ZrGa in I41/amd was studied in r²SCAN, where its density equals 6.96 g cm⁻³, its ΔE vs. competing phases equals -53 meV atom⁻¹, its cohesive energy equals 4.99 eV per atom and its total DOS at the Fermi energy equals 0.47 per eV per atom.
Within r²SCAN+rVV10, CoO(OH)·H2O in #8 is found to have a calculated energy band gap of 2.0 eV.